{"compound": "Ca₅O₂₄Tc₆", "space_group": "C2, No. 5", "method": "r2SCAN", "remark": "the magnetic order is undecided", "max. atomic moment [μB]": 0.41, "μ0M [T]": 0.05, "abs((N_↑ − N_↓)/(N_↑ + N_↓)) at EF [%]": 100, "E(lowest non-FM order) − E(FM) [meV per magnetic atom]": -1}